First-principles data

| Compound | Space group | System | Theory | Work function φ [eV] |
|---|---|---|---|---|
| InBi (10-10) surface | P63/mmc | 14.4 Å thick layer | GGA-PBE | 4.21 |